1. a-Hf₂Si₂O₅N₂, reaction Si-O + HF → Si-F + H-O of one molecule with one Si-O bond, at one 1.59 Å bond picked as typical, with the attacked Si bonded to 2 O and 2 N, and the leaving O to 1 Si and 1 Hf at an angle of 171° to the bond: r2SCAN+rVV10 (remark: a learned potential made the glass; other bonds change too; rough, as the saddle's unstable mode wasn't resolved; the attacked bond doesn't fully break) zero-point correction to the transition-state energy (relative to the free gas and the empty glass) 0.06 eV
2. a-La₂Si₂O₇, reaction Si-O + H2O → Si-OH + H-O of one molecule with one Si-O bond, at a representative 1.59 Å Si–O bond, with the attacked Si coordinated by 4 O, and the leaving O by 1 Si and 2 La at 95° and 119° to that bond: r2SCAN+rVV10 (remark: a learned potential made the glass; other bonds change too; the attacked bond doesn't fully break) zero-point correction to the transition-state energy (relative to the free gas and the empty glass) 0.03 eV, zero-point correction to the reaction energy (from the free gas and the empty glass) 0.12 eV
3. non-crystalline SiBCN with 8 atom % H (represented by Si₂₈B₂₄N₅₄C₈H₁₀), reaction B-N + H2 → B-H + H-N of one molecule with one B-N bond, single site chosen for low TS energy: bond length 1.46 Å, attacked B bound to 1 N and 2 C, leaving N bound to 1 B and 2 Si at 98° and 130° to the reacting bond: r2SCAN+rVV10 (remark: the glass is a bond-switching model; this glass's gap and easiest reactions may be those of defects; the attacked bond doesn't fully break) zero-point correction to the transition-state energy (relative to the free gas and the empty glass) 0.16 eV, zero-point correction to the reaction energy (from the free gas and the empty glass) 0.32 eV
4. hydroxylated monoclinic ZrO2(-111), with 4.5 bridging OH per nm², reaction O-H* + HfCpCl3 → O-HfCl3* + CpH (HfCpCl3 = trichloro(cyclopentadienyl)hafnium), 1.33 nm² cell: r2SCAN+rVV10 zero-point correction to the transition-state energy (relative to the separated reactants) -0.14 eV
5. borophosphosilicate glass (Si₂₈B₆P₄O₇₅, B:P:Si = 3:2:14), reaction P-O + H2 → P-H + H-O of one molecule with one P-O bond, one representative bond, r = 1.56 Å, attacked atom P (neighbors O ×4), leaving atom O (neighbors P ×1, Si ×1, bond angle 143°): r2SCAN+rVV10 (remark: the glass is a bond-switching model; other bonds change too; the highest of 2 saddles; the H passes by way of another atom; a higher saddle may lie on the way) zero-point correction to the transition-state energy (relative to the free gas and the empty glass) 0.12 eV
6. a-AlN, reaction Al-N + NH3 → Al-NH2 + H-N of one molecule with one Al-N bond, at one 1.86 Å bond picked for a low product, with the attacked Al bonded to 4 N, and the leaving N to 4 Al at angles of 94°, 101° and 139° to the bond: r2SCAN+rVV10 (remark: a learned potential made the glass; other bonds change too; the attacked bond doesn't fully break; includes a lasting rearrangement of the glass) zero-point correction to the transition-state energy (relative to the free gas and the empty glass) 0.01 eV, zero-point correction to the reaction energy (from the free gas and the empty glass) 0.16 eV
7. clean adatom-covered Si(111)-(2×2) surface, reaction PH3(g) → PH2* + H* (dissociative adsorption; PH2 goes to the Si rest atom and H to the Si adatom) at an adatom and the nearest rest atom (bare Si and bare Si), surface cell area 1.54 nm²: r2SCAN+rVV10 zero-point correction to the transition-state energy (relative to the separated reactants) 0.05 eV, zero-point correction to the reaction energy (from the separated reactants to the product) 0.06 eV
8. Si₃₂P₄O₇₄ model of phosphosilicate glass with one phosphorus atom per eight silicon atoms, reaction Si-O + HBr → Si-Br + H-O of one molecule with one Si-O bond, one representative site, d(Si–O) = 1.62 Å, ∠Si–O–Si = 148°, attacked Si bound to 4 O, leaving O to 2 Si: r2SCAN+rVV10 (remark: the glass is a bond-switching model; rough, as the saddle's unstable mode wasn't resolved) zero-point correction to the transition-state energy (relative to the free gas and the empty glass) 0.09 eV
9. a-Si₂N₂O slab carrying 1.7 NH₂, 3.4 OH and 3.4 NH per nm² of surface, etch step (*NH)2(*O)Si(OH) + HCl(g) → (*NH)(*O)SiCl(OH) + *NH2 (HCl breaking the Si-N back bond), Si site, starting coordination 2 O (1.62, 1.66 Å) + 2 N (1.70, 1.73 Å), rupture of the 1.73 Å bond, lateral cell area 1.18 nm²: r2SCAN+rVV10 (remark: one patch of a glass that a learned potential made; one site of one small amorphous model; the saddle covers only a later part of the step; the surface is metastable, as it has a lower form) zero-point correction to the transition-state energy (relative to the separated reactants) 0.18 eV
10. a-Si₃N₄, reaction Si-N + H2 → Si-H + H-N of one molecule with one Si-N bond, for one 1.79 Å Si–N bond chosen for its low-energy transition state, attacked Si coordinated by 4 N, leaving N by 3 Si, Si–N–Si angles 108° and 123° to that bond: r2SCAN+rVV10 (remark: a learned potential made the glass; other bonds change too) zero-point correction to the transition-state energy (relative to the free gas and the empty glass) 0.16 eV
11. OH-terminated amorphous Ta₂O₅ (4.7 OH nm⁻²), reaction C5H7O2* + H2 → Hacac + H* at a full inhibitor layer of acetylacetone (enol) (bound by Hacac + OH* → C5H7O2* + H2O; 3.1 per nm²), 1.27 nm² surface unit cell: r2SCAN+rVV10 (remark: one patch of a glass that a learned potential made; the slab has a lower form) zero-point correction to the transition-state energy (relative to the separated reactants) 0.13 eV
12. amorphous Al2O3, reaction Al-O + H2 → Al-H + H-O of one molecule with one Al-O bond, at one 1.72 Å bond picked for a low transition state, with the attacked Al bonded to 4 O, and the leaving O to 3 Al at angles of 127° and 148° to the bond: r2SCAN+rVV10 (remark: a learned potential made the glass; other bonds change too; the attacked bond doesn't fully break; includes a lasting rearrangement of the glass; a higher saddle may lie on the way) zero-point correction to the transition-state energy (relative to the free gas and the empty glass) 0.11 eV
13. a-SiO_x with x = 1.5 (simulation cell: Si₄₄O₆₆), reaction Si-O + H2O → Si-OH + H-O of one molecule with one Si-O bond, one representative site, d(Si–O) = 1.6 Å, ∠Si–O–Si = 156°, attacked Si bound to 4 O, leaving O to 2 Si: r2SCAN+rVV10 (remark: the glass is a bond-switching model; the attacked bond doesn't fully break; a higher saddle may lie on the way) zero-point correction to the transition-state energy (relative to the free gas and the empty glass) 0.01 eV
14. organosilicate glass (SiCOH) with one methyl group to three Si (modelled as Si30C10O55H30), reaction Si-CH3 + H2 → Si-H + CH4 of one molecule with one Si-CH3 bond, at one 1.83 Å bond picked as typical, with the attacked Si bonded to 3 O and 1 C, and the leaving C to 3 H and 1 Si at angles of 110°, 111° and 112° to the bond: r2SCAN+rVV10 (remark: the glass is a bond-switching model; other bonds change too) zero-point correction to the transition-state energy (relative to the free gas and the empty glass) 0.14 eV
15. a-Zn₂SiO₄, reaction Si-O + HF → Si-F + H-O of one molecule with one Si-O bond, at a representative 1.65 Å Si–O bond, with the attacked Si coordinated by 4 O, and the leaving O by 1 Si and 2 Zn at 117° and 134° to that bond: r2SCAN+rVV10 (remark: a learned potential made the glass; other bonds change too; the highest of 3 saddles) zero-point correction to the transition-state energy (relative to the free gas and the empty glass) 0.10 eV
16. a-SiO_x with x = 1.75 (simulation cell: Si₄₀O₇₀), reaction Si-O + H2O → Si-OH + H-O of one molecule with one Si-O bond, one representative site, d(Si–O) = 1.63 Å, ∠Si–O–Si = 139°, attacked Si bound to 4 O, leaving O to 2 Si: r2SCAN+rVV10 (remark: the glass is a bond-switching model; the highest of 2 saddles; rough, as the saddle's unstable mode wasn't resolved; a higher saddle may lie on the way) zero-point correction to the transition-state energy (relative to the free gas and the empty glass) 0.09 eV